Simulation summary

LDA run on tetragonal PbAgCs2Br5Cl [#107] finished: volume per atom = 32.5 A^3/atom
HSE06+BSE run on orthorhombic magnesium sesquicarbide (Mg2C3) [#58], at 12 GPa finished: median of the optical transition energies = 6.584 eV
vdW-DF-cx run on hexagonal Au5Ta [#189] finished: density of electronic states g(E) within roughly 0.2 eV on either side of the Fermi level = 0.380 states/eV per atom
r2SCAN+rVV10 run on Rh2Co8Ni [C2/m] finished: density of electronic states g(E) within roughly 0.4 eV on either side of the Fermi level = 0.878 states/eV per atom, spin polarization P close to the Fermi level = -66.72 %, largest atomic spin magnetic moment = 2.059 μ_B
r²SCAN run on orthorhombic Zr2SrBaO6 [#44], uniaxial strain ε = -1% along [100] finished: ΔE vs. the undeformed cell = 1.143 meV per atom, σ_uniaxial (tensile > 0) = -2.350 GPa
r²SCAN run on trigonal Ga2BiScO6 [#147] finished: theoretical min. direct gap = 2.867 eV
r²SCAN run on hexagonal Pd6ScSi2 [#189] finished: volume per atom = 14.9 A^3/atom
BLYP run on trigonal Al2Cr3MoC2 [#156] finished: density of electronic states g(E) within roughly 0.2 eV on either side of the Fermi level = 0.767 states/eV per atom
GGA-PBEsol run on orthorhombic W2VSi6 [#71], at 16 GPa finished: density of electronic states g(E) within roughly 0.2 eV on either side of the Fermi level = 0.282 states/eV per atom
HSE06 run on monoclinic Al5In3PAs7 [#6] finished: theoretical min. direct gap = 1.917 eV, median of the optical transition energies = 4.928 eV
r2SCAN+rVV10 run on hexagonal PtVSe2Te2 [#187] finished: density of electronic states g(E) within roughly 0.2 eV on either side of the Fermi level = 0.606 states/eV per atom, spin polarization P close to the Fermi level = 39.85 %, largest atomic spin magnetic moment = 1.402 μ_B
GGA-PBEsol run on trigonal Bi2PrZn3 [#164], constrained to the Li3PrBi2 lattice finished: net spin moment = 0.38 μB/atom
PET-OMat-S (machine-learned potential) run on Cu2InAlSe4 [Aem2] finished: B0 = 56 GPa
HSE06 run on tetragonal Al2CaTe4 [#97], under biaxial strain of +3% in the (110) plane, other dimensions fixed finished: theoretical min. direct gap = 2.170 eV, hole eff. mass (directional harmonic avg.) = 0.511 mₑ, ΔE vs. the undeformed cell = 12.65 meV per atom, average in-plane stress (tensile positive) = 2.014 GPa
HSE06+D3(BJ) run on trigonal TaSnTiS6 [#156] finished: density of electronic states g(E) within roughly 0.2 eV on either side of the Fermi level = 0.228 states/eV per atom
GGA-PBEsol run on rhombohedral SnHfFeLiO6 [#146] (remark: not the ground state) finished: volume per atom = 11.2 A^3/atom